First-principles data

compound, system, functional, Nb-I internuclear distance for the bond broken in going from reactants to products [Å], MBO(Nb–I) for the bond broken during the reaction, H-O internuclear distance for the bond broken in going from reactants to products [Å], MBO(H–O) for the bond broken during the reaction, niobium–oxygen distance for the bond that the reaction forms [Å], Mayer bond order of the new Nb–O bond made by the reaction
NbI₅·CH₃CH(CH₃)OH adduct preceding gas-phase protolysis to Nb(CH₃CH(CH₃)O)I4 and HI, singlet, ωB97X-D3(BJ), 2.69, 1.18, 0.97, 0.92, 2.30, 0.26